Calculated properties

We ran GGA-PBEsol on NbMoN2 (P-6m2) (at 7.5 GPa) and found that its min. optical phonon freq. at Γ (imag. as negative) is 193.0 cm^-1.
When Ir1 Pt1 (R-3m, No. 166) (+1.5% biaxial strain in the (10-10) plane) is calculated with GGA-PBEsol, the min. optical phonon freq. at Γ (imag. as negative) is 103.4 cm^-1.
We ran MACE-MPA-0 (machine-learned potential) on In2YAlN4 (I-4) and found that its min. optical phonon freq. at Γ (imag. as negative) is 130.3 cm^-1.
When PdPtS2 (R3m) is calculated with optB88-vdW, the min. optical phonon freq. at Γ (imag. as negative) is 119.2 cm^-1.
We ran PET-MAD-S 1.6 (machine-learned potential) on a two-dimensional crystal of Bi1 Sb1 Se1 Te2 (+1% biaxial strain in its plane) and found that its min. optical phonon freq. at Γ (imag. as negative) is 36.44 cm^-1.
When a two-dimensional crystal of ordered W$_{0.5}$Mo$_{0.5}$S$_2$ is calculated with rev-vdW-DF2, the min. optical phonon freq. at Γ (imag. as negative) is 145.0 cm^-1.
We ran GGA-PBEsol on N5 Sc3 Y2 (I4/mmm, No. 139) and found that its min. optical phonon freq. at Γ (imag. as negative) is 127.0 cm^-1.
We ran r²SCAN on Sn3 Th1 (Pm-3m, No. 221) (on the lattice of ThRh3) and found that its min. optical phonon freq. at Γ (imag. as negative) is 159.4 cm^-1.